Simulation summary

Pm-3m TiRe(110) grown on R-3 MnTiO3(10-14) was studied in r2SCAN+rVV10, where its closest atomic contact across the interface equals 2.05 angstrom and its potential step due to the interface dipole equals 0.70 eV. Within r2SCAN+rVV10, P-62m Pd2Si(0001) grown on P-3m1 MgBr2(0001) is found to have a closest atomic contact across the interface of 2.95 angstrom and a potential step due to the interface dipole of 1.06 eV. Within r2SCAN+rVV10, R-3c Zr3O(0001) grown on P-3m1 Ba5Nb4O15(0001) is found to have a closest atomic contact across the interface of 2.23 angstrom and a potential step due to the interface dipole of 2.23 eV. P63/mmc Hf3Al3C5(0001) grown on R3m BaTiO3(11-20) was studied in r2SCAN+rVV10, where its closest atomic contact across the interface equals 1.75 angstrom and its potential step due to the interface dipole equals 0.27 eV. Within r2SCAN+rVV10, Cmcm Fe3Al2Si4(021) grown on Fm-3m NaF(100) is found to have a closest atomic contact across the interface of 1.79 angstrom and a potential step due to the interface dipole of 2.21 eV. Within r2SCAN+rVV10, Fm-3m PbTe(100) grown on P6222 CrSi2(10-10) is found to have a closest atomic contact across the interface of 2.62 angstrom. Within r2SCAN+rVV10, Pm-3n Nb3Sn(110) grown on Pn-3m SiC2N4(110) is found to have a closest atomic contact across the interface of 2.00 angstrom and a potential step due to the interface dipole of -0.06 eV. Cmcm ScSi(010) grown on F-43m BeTe(110) was studied in r2SCAN+rVV10, where its closest atomic contact across the interface equals 2.55 angstrom and its potential step due to the interface dipole equals -1.58 eV. Within r2SCAN+rVV10, P63/mmc Hf(10-10) grown on C2/c Y2SiO5(20-1) is found to have a closest atomic contact across the interface of 2.06 angstrom and a potential step due to the interface dipole of 1.41 eV. Within r2SCAN+rVV10, Pnma PdSi(101) grown on I4/m Ga2Te5(100) is found to have a closest atomic contact across the interface of 2.64 angstrom and a potential step due to the interface dipole of -0.84 eV. Within r2SCAN+rVV10, Fm-3m TiC(100) grown on Pmc21 AlGaN2(010) [wurtzite (10-10)] is found to have a closest atomic contact across the interface of 1.57 angstrom and a potential step due to the interface dipole of 0.17 eV. Within r2SCAN+rVV10, Pnma PdGe(011) grown on Immm Sr2PdO3(001) is found to have a closest atomic contact across the interface of 1.87 angstrom and a potential step due to the interface dipole of 2.37 eV.